| formula | case | functional | remark | thermochemical threshold energy at 0 K [eV] |
|---|---|---|---|---|
| gas-phase DEA channel SiH2(SH) + e⁻ → SiH2⁻ + SH | - | r2SCAN-D4//ωB97X-D3(BJ) | not checked against measurements | 1.79 |
| dissociative electron attachment to gas-phase GaFBr2 yielding Br⁻ and GaFBr | - | PBE0-D3(BJ)//ωB97X-D3(BJ) | not checked against measurements | 0.22 |
| dissociative electron attachment to gas-phase HfHF3 yielding F⁻ and HfHF2 | - | ωB97M-V//ωB97X-D3(BJ) | not checked against measurements | 3.80 |
| the gas-phase ion-pair formation e⁻ + AlCl(NMe2) → AlCl⁻ + NMe2⁺ + e⁻ | - | ωB97M-V//ωB97X-D3(BJ) | not checked against measurements; a ground state's spin is unsure; the ion is taken intact, though it has a lower isomer | 10.50 |
| the gas-phase dissociative ionization e⁻ + NbCl5(OH2) → NbCl5⁺ + H2O + 2 e⁻ | - | ωB97M-V//ωB97X-D3(BJ) | not checked against measurements | 10.86 |
| dissociative electron ionisation of an isolated NbFCl molecule into NbF⁺, atomic chlorine and 2 outgoing electrons | - | CCSD(T)//ωB97X-D3(BJ) | not checked against measurements | 12.58 |
| gas-phase dissociative ionization e⁻ + TiCp2Cl → TiCpCl + Cp⁺ + 2 e⁻ | - | ωB97M-V//ωB97X-D3(BJ) | not checked against measurements | 11.88 |
| process HOI(g) + e⁻ → OH(g) + I⁺(g) + 2e⁻ | - | PBE0-D3(BJ)//ωB97X-D3(BJ) | not checked against measurements | 12.31 |
| the gas-phase dissociative electron attachment e⁻ + InCl2(OCH2CF3) → InCl2⁻ + OCH2CF3 | - | ωB97M-V//ωB97X-D3(BJ) | not checked against measurements | -0.17 |
| the gas-phase ion-pair formation e⁻ + GaH2(OSiMe3) → GaH2⁺ + OSiMe3⁻ + e⁻ | - | CCSD(T)//ωB97X-D3(BJ) | not checked against measurements | 8.87 |
| the gas-phase dissociative electron attachment e⁻ + SbFBr → SbBr + F⁻ | - | PBE0-D3(BJ)//ωB97X-D3(BJ) | not checked against measurements | 0.99 |
| gas-phase dissociative ionization e⁻ + TeMe(NCO) → Te(NCO)⁺ + CH3 + 2 e⁻ | - | B2GP-PLYP-D3(BJ)//ωB97X-D3(BJ) | not checked against measurements | 10.85 |
| the gas-phase dissociative electron attachment e⁻ + IrCp(PH3) → IrCp⁻ + PH3 | - | r2SCAN-D4//ωB97X-D3(BJ) | not checked against measurements | 1.31 |
| gas-phase DI process e⁻ + La(SiH3)Cl2 → 2e⁻ + LaCl2⁺ + SiH3 | - | PBE0-D3(BJ)//ωB97X-D3(BJ) | not checked against measurements | 8.26 |
| the gas-phase dissociative ionization e⁻ + InMe2Et → InMe2 + C2H5⁺ + 2 e⁻ | - | B2GP-PLYP-D3(BJ)//ωB97X-D3(BJ) | not checked against measurements | 10.51 |
| gas-phase dissociative ionization e⁻ + FeCpH(CO) → FeH(CO) + Cp⁺ + 2 e⁻ | - | B2GP-PLYP-D3(BJ)//ωB97X-D3(BJ) | not checked against measurements; spin-contaminated | 11.29 |
| gas-phase dissociative ionization e⁻ + GeCl3(StBu) → GeCl2(StBu)⁺ + Cl + 2 e⁻ | - | r2SCAN-D4//ωB97X-D3(BJ) | not checked against measurements | 11.07 |
| gas-phase dissociative ionization e⁻ + ZnCpMe → ZnCp + CH3⁺ + 2 e⁻ | - | PBE0-D3(BJ)//ωB97X-D3(BJ) | not checked against measurements | 12.96 |
| gas-phase dissociative electron attachment e⁻ + SnH3(vinyl) → SnH2(vinyl) + H⁻ | - | CCSD(T)//ωB97X-D3(BJ) | not checked against measurements | 2.48 |
| dissociative electron attachment to gas-phase GeOF yielding F⁻ and GeO | - | CCSD(T)//ωB97X-D3(BJ) | not checked against measurements | -0.87 |
| the gas-phase dissociative ionization e⁻ + Et2O → CH3CH2OCH2⁺ + CH3 + 2 e⁻ | parent molecule: diethyl ether | B2GP-PLYP-D3(BJ)//ωB97X-D3(BJ) | this method's mean absolute error is over its lab check's limit | 10.31 |
| gas-phase electron-impact dissociative ionization W(CO)3(N2) + e⁻ → CO⁺ + W(CO)2(N2) + 2e⁻ | - | ωB97M-V//ωB97X-D3(BJ) | not checked against measurements | 16.58 |
| the gas-phase ion-pair formation e⁻ + NbCl5(CO) → NbCl4(CO)⁺ + Cl⁻ + e⁻ | - | B2GP-PLYP-D3(BJ)//ωB97X-D3(BJ) | not checked against measurements | 7.08 |
| gas-phase dissociative electron attachment e⁻ + InMe2(CH2Ph) → InMe2⁻ + CH2Ph | - | ωB97M-V//ωB97X-D3(BJ) | not checked against measurements | 1.04 |
| the gas-phase dissociative electron attachment e⁻ + InMe3(NHMe2) → InMe2(NHMe2)⁻ (as loosely held pieces) + CH3 | - | PBE0-D3(BJ)//ωB97X-D3(BJ) | not checked against measurements | 1.96 |
| the gas-phase ion-pair formation e⁻ + Ta(O)Me2 → Ta(O)Me⁺ + CH3⁻ + e⁻ | - | PBE0-D3(BJ)//ωB97X-D3(BJ) | not checked against measurements | 10.70 |
| I⁻ + LaCl2⁺ ion-pair channel of gas-phase LaCl2I under electron impact | - | B2GP-PLYP-D3(BJ)//ωB97X-D3(BJ) | not checked against measurements | 6.96 |
| gas-phase DEA reaction SiClI + e⁻ → SiI⁻ + Cl | - | ωB97M-V//ωB97X-D3(BJ) | not checked against measurements | 2.98 |
| gas-phase ion-pair formation e⁻ + Zr(NHMe)4 → Zr(NHMe)3⁺ + NHMe⁻ + e⁻ | - | B2GP-PLYP-D3(BJ)//ωB97X-D3(BJ) | not checked against measurements | 8.93 |
| Cl⁻/AlCl3(py) DEA channel (gas phase, AlCl2(py) as the neutral fragment) | py: pyridine | ωB97M-V//ωB97X-D3(BJ) | not checked against measurements | 1.88 |
| the gas-phase dissociative ionization e⁻ + SnCl → Sn + Cl⁺ + 2 e⁻ | - | ωB97M-V//ωB97X-D3(BJ) | not checked against measurements; an atom's spin-orbit lowering may be too small | 16.87 |
| the gas-phase dissociative ionization e⁻ + SiCl2(OH2) → SiCl2 + H2O⁺ + 2 e⁻ | - | ωB97M-V//ωB97X-D3(BJ) | not checked against measurements | 12.95 |